Computed values

[B3LYP-D4/C-PCM with 12 explicit outer waters] [FeCl2(OH)(H2O)2]- in aqueous media, trigonal bipyramidal, quintet: mean length of the Fe–Cl bonds = 2.433 Å, average Fe–O(hydroxide) bond length = 1.963 Å, average Fe–O_w bond distance = 2.237 Å, number of hydrogen bonds donated to outer-sphere water molecules = 5, number of H-bonds accepted from outer-shell waters = 8